Simulation summary

| compound | case | method | remark | solution energy referenced to the isolated Mo atom [eV] |
|---|---|---|---|---|
| Mo_i in a-SiBCN:H (8% H) | charge +2, Fermi level at mid-gap, mean over cells' lowest sites | DD-PBE0 on r²SCAN geometries | not checked against measurements; the glass is a bond-switching model; charge or spin leaves the guest in some cells; the guest binds to a flaw of the glass in some cells; the glass settled further in some cells | -3.33 |